Task: estimate the PBEsol + Landauer transport result for Ti at the Σ19 (331)[1-10] symmetric tilt grain boundary in fcc Al (substituting for Al, 2.88 solute atoms per nm²) (remark: the same calculation in r2SCAN missed its lab check on pure metals' clean boundaries; may not be converged).
Answer: specific resistance added to the clean boundary's 0.268 fΩ m², specific resistance 0.606 fΩ m², mean electron reflection probability 46.9 % and Landauer conductance per area 0.7733 ×10¹⁵ S/m²

Q: What does a mean-field microkinetic model on r²SCAN+rVV10//rev-vdW-DF2 (worse than guessing on published processes) give for thermal ALD of MoSi2 on Mo/Si-terminated tetragonal MoSi2(110) from Mo(N(CH3)2)4, then SiCl4, then H2 (doses: 10 Pa for 2 s then 100 Pa for 10 s then 100 Pa for 10 s, with 5 s purges) (remark: this model missed its lab check; growth from the precursor alone may be false; the model has no sink for the precursor's carbon, so any that stays limits growth; self-limited growth, off the film's composition, with solid MoC favoured; the precursor alone deposits more if its residues can form a compound; growth that counts as self-limited may still rise with the dose)?
A: The net Mo growth per cycle (300 °C) is 1.8 atoms/nm² and the net Si growth per cycle (300 °C) is 0.61 atoms/nm².

Q: What does ωB97M-V/SMD//B3LYP-D4 give for the cleavage of the Si–O bond by HF in water for the SiH2(GeH3)-OH cluster model of SiGe (extra explicit waters: 3, etchant: 1 M, mechanism: associative) (remark: this method missed its lab check)?
A: The Gibbs energy of the reactant complex relative to the separated reactants (25 °C) is 22.7 kJ/mol, the Gibbs energy of the first intermediate relative to the separated reactants (adduct, 25 °C) is 58.0 kJ/mol, the Gibbs energy of the second intermediate relative to the separated reactants (adduct, 25 °C) is 6.8 kJ/mol and the Gibbs energy of the product complex relative to the separated reactants (25 °C) is 8.6 kJ/mol.

Task: estimate the DD-PBE0 on HSE06 geometries result for a nitrogen atom occupying an oxygen lattice site adjacent to a gallium atom occupying a magnesium lattice site (N_O–Ga_Mg) in MgO (charge +1, spin 1/2, about C2v symmetry, nucleus: Mg with 5 O at 2.04 to 2.13 Å and 1 N at 2.17 Å, 2.17 Å from the atom with the most spin, mean of 4 alike) (remark: the sign means little, as η is near 1).
Answer: quadrupole coupling eQVzz/h of ²⁵Mg -1.21 MHz